Calculated properties

r²SCAN+rVV10 with HSE06 band edges predicts that the rock-salt KF(100)/rhombohedral KPrO2(10-14) interface (remark: 4f levels left out) has a VBO (KF − KPrO2) of -3.24 eV and a CBO (KF − KPrO2) of 0.137 eV.
r²SCAN+rVV10 with HSE06 band edges predicts that the β-KBiS2(10-14)/hexagonal MoSe2(0001) interface has a VBO (KBiS2 − MoSe2) of 0.0589 eV and a CBO (KBiS2 − MoSe2) of 0.350 eV.
r²SCAN+rVV10 with HSE06 band edges gives the cubic CaSe(100)/tetragonal AlInAs2(001) [zincblende (100)] interface a VBO (CaSe − AlInAs2) of -1.22 eV and a CBO (CaSe − AlInAs2) of 0.232 eV.
r²SCAN+rVV10 with HSE06 band edges predicts that the orthorhombic BaZnF4(010)/monoclinic ScAl3N4(010) [wurtzite (11-20)] interface has a VBO (BaZnF4 − ScAl3N4) of -3.64 eV and a CBO (BaZnF4 − ScAl3N4) of -1.51 eV.
r²SCAN+rVV10 with HSE06 band edges gives Fm-3m YN(100) on Fm-3m TbN(100) (remark: 4f levels left out) a VBO (YN − TbN) of -0.260 eV and a CBO (YN − TbN) of 0.0753 eV.
r²SCAN+rVV10 with HSE06 band edges predicts that the tetragonal LaOF(100)/cubic SiGe(110) interface has a VBO (LaOF − SiGe) of -4.11 eV and a CBO (LaOF − SiGe) of 1.28 eV.
r²SCAN+rVV10 with HSE06 band edges gives the cubic KMgF3(100)/1:2 ordered perovskite Ba3MgNb2O9(01-11) interface a VBO (KMgF3 − Ba3MgNb2O9) of -3.47 eV and a CBO (KMgF3 − Ba3MgNb2O9) of 2.07 eV.
r²SCAN+rVV10 with HSE06 band edges predicts that the perovskite KTaO3(110)/cubic ZnSe(110) interface has a VBO (KTaO3 − ZnSe) of -3.36 eV and a CBO (KTaO3 − ZnSe) of -2.28 eV.
r²SCAN+rVV10 with HSE06 band edges gives P63mc GaN(10-10) on P-3m1 SrMg2N2(0001) a VBO (GaN − SrMg2N2) of -0.910 eV and a CBO (GaN − SrMg2N2) of -0.656 eV.
r²SCAN+rVV10 with HSE06 band edges predicts that the trigonal BaSb2O6(10-11)/orthorhombic Ta3N5(001) interface has a VBO (BaSb2O6 − Ta3N5) of -2.57 eV and a CBO (BaSb2O6 − Ta3N5) of 0.0630 eV.
r²SCAN+rVV10 with HSE06 band edges predicts that the trigonal MgI2(0001)/cubic RbBr(100) interface has a VBO (MgI2 − RbBr) of -0.0228 eV and a CBO (MgI2 − RbBr) of -1.24 eV.
r²SCAN+rVV10 with HSE06 band edges predicts that the hexagonal WSe2(0001)/GaSe(0001) (P63/mmc) interface has a VBO (WSe2 − GaSe) of 0.403 eV and a CBO (WSe2 − GaSe) of 0.0250 eV.